- MgZrPd2 [Cmmm]: mBEEF electronic DOS in a window of about ±0.2 eV centered on the Fermi energy 0.615 states/eV per atom
- F5Fr2Pt [P4/mmm, tetragonal]: GGA-PBEsol electronic DOS in a window of about ±0.2 eV centered on the Fermi energy 0.062 states/eV per atom
- AgBaBi2Cu [P4/nmm, tetragonal], on the lattice of BaAgCuSb2: GGA-PBEsol electronic DOS in a window of about ±0.2 eV centered on the Fermi energy 0.347 states/eV per atom
- RhCo3 [P-6m2], +1% uniaxial strain along [0001]: GGA-PBEsol electronic DOS in a window of about ±0.2 eV centered on the Fermi energy 1.107 states/eV per atom, mean Fermi velocity ⟨v_F⟩ 2.962 10⁵ m/s, spin polarisation near the Fermi level -26.16 %, maximum atom-resolved spin moment 1.736 Bohr magnetons, strain energy per atom 1.244 meV atom⁻¹, uniaxial tensile stress (negative in compression) 3.706 GPa
- Co3NiPt3Sn [Amm2, orthorhombic]: r²SCAN (remark: doubtful) electronic DOS in a window of about ±0.2 eV centered on the Fermi energy 0.707 states/eV per atom
- AuHfZn4 [P6/mmm, hexagonal]: r²SCAN electronic DOS in a window of about ±0.2 eV centered on the Fermi energy 0.334 states/eV per atom
- Mg2NY6 [Fm-3m, cubic], -0.8% biaxial strain in the (001) plane: PBEsol+D3(BJ) electronic DOS in a window of about ±0.2 eV centered on the Fermi energy 1.147 states/eV per atom, strain energy per atom 1.071 meV atom⁻¹, direction-averaged in-plane stress σ_ip (positive for tension) -0.831 GPa
- CrIrTe [Cmcm, orthorhombic], at 6 GPa: SCAN+rVV10 electronic DOS in a window of about ±0.2 eV centered on the Fermi energy 0.357 states/eV per atom
- AuVZr2 [P4/mmm, tetragonal]: AM05 electronic DOS in a window of about ±0.2 eV centered on the Fermi energy 1.207 states/eV per atom, mean Fermi velocity ⟨v_F⟩ 2.859 10⁵ m/s
- Ag2MgY [P4/mmm, tetragonal]: r²SCAN electronic DOS in a window of about ±0.2 eV centered on the Fermi energy 0.538 states/eV per atom, mean Fermi velocity ⟨v_F⟩ 6.253 10⁵ m/s, Voigt–Reuss–Hill shear modulus 25.31 GPa, E_Hill 67.44 GPa, elastic tensor component C11 81.40 GPa, elastic tensor component C12 54.18 GPa
- AgCa2Ni4Sb3 [P-4m2, tetragonal]: LDA electronic DOS in a window of about ±0.2 eV centered on the Fermi energy 0.548 states/eV per atom
- IrTi4Zr [C2/m, monoclinic], +1.5% biaxial strain in the (001) plane: LDA electronic DOS in a window of about ±0.2 eV centered on the Fermi energy 1.184 states/eV per atom
- ScTaCoSi2 [C2/m], on the lattice of ScZrCoSi2: AM05 electronic DOS in a window of about ±0.2 eV centered on the Fermi energy 0.700 states/eV per atom
- SnNi2AuIn2 [Cmmm]: OFR2 electronic DOS in a window of about ±0.2 eV centered on the Fermi energy 0.517 states/eV per atom
- Au6La2Tl [P-3m1, trigonal]: r²SCAN+rVV10+SOC electronic DOS in a window of about ±0.2 eV centered on the Fermi energy 0.431 states/eV per atom
- AgCu2InPd2 [P-6m2, hexagonal], at 8 GPa: WC electronic DOS in a window of about ±0.2 eV centered on the Fermi energy 0.353 states/eV per atom